Computed values

## hcp Ir (P63/mmc), at 10 GPa
LDA results
remark: doubtful
⟨vF⟩: 5.656 10⁵ m/s

## MgGeO2 (Cmc21)
rev-vdW-DF2 results
conduction-band effective mass: 0.42 m_0

## Ga5AlN6 (P31m), +0.75% biaxial strain in the (0001) plane
PBE results
cell parameter a: 5.588 Å
cell parameter along the c axis: 5.193 Å
mass density: 5.435 g/cm^3
mean nearest-neighbor separation: 1.947 Å
minimum distance from N to its nearest neighbors: 1.911 Å
largest N–ligand distance in the first coordination shell: 1.985 Å

## Ba3Al2Sn2 (Immm), +2.4% biaxial strain in the (001) plane
r2SCAN results
electronic density of states near the Fermi level (within about 0.2 eV): 0.314 states/eV per atom
E_strained − E_unstrained: 8.537 meV per atom
mean in-plane stress σ∥ (positive = tensile): 1.619 GPa